Calculated properties

When cubic calcium titanium oxide is calculated with WC, the electron band mass is 0.52 m_e.
We ran GFN1-xTB (tight binding) on ordered Ge0.5Si2.5N4 (Pm) ((001) in-plane biaxial strain of -1%) and found that its electron band mass is 0.84 m_e.
When MgPbSSe (Pmm2) is calculated with r²SCAN, the electron band mass is 0.44 m_e.
When ordered ZnGa0.5Al1.5O4 (Cm) ((010) biaxial strain, ε∥ = -4.5%, ε⊥ = 0) is calculated with LDA, the electron band mass is 0.37 m_e.
When Br3NY2 (Ibam) (at 1.5 GPa) is calculated with PBEsol, the electron band mass is 0.96 m_e.
When Li3NbSTe3 (R3m) is calculated with PBE, the electron band mass is 1.50 m_e.
We ran PBE on AlB3N4 (P-4m2) and found that its electron band mass is 0.48 m_e.
When a two-dimensional (2D) nanosheet of indium(II) selenide (uniaxial ε = +4% along the shortest lattice translation) is calculated with PBE, the electron band mass is 0.38 m_e.
When cuprous selenide (Pn-3m) is calculated with PBEsol+D3, the electron band mass is 0.24 m_e.
When Ca2AlTaO6 (I4/m) (at 16 GPa) is calculated with RPBE, the electron band mass is 1.26 m_e.
We ran PBE on Ba2MoO8RuSr2 (Amm2) ((001) in-plane biaxial strain of +1%) (remark: doubtful: the gap is so narrow that the bands may be inverted) and found that its electron band mass is 0.65 m_e.
We ran PBEsol on Pb2STe (Pmm2) (+1.5% biaxial strain in the (100) plane) (remark: doubtful: the gap is so narrow that the bands may be inverted) and found that its electron band mass is 0.19 m_e.
When Ge4N8SiZr (R3m) is calculated with LDA, the electron band mass is 0.26 m_e.
We ran PBE+D3 on ordered CuIn0.5Al0.5Te2 (I-4) and found that its electron band mass is 0.05 m_e.
We ran rSCAN on HfZr3O8 (Amm2) and found that its electron band mass is 0.84 m_e.
When yttrium orthoniobate (P-4m2) (at 15 GPa) is calculated with vdW-DF (remark: doubtful), the electron band mass is 0.62 m_e.